First-principles data

r2SCANh predicts that Al16As31Ga15Ge2 (R3m) (treated as non-magnetic) has an E_form of -0.53 eV atom⁻¹.
r2SCAN meta-GGA predicts that Au5MgRa3 (Pmmn) has an E_form of -0.70 eV atom⁻¹.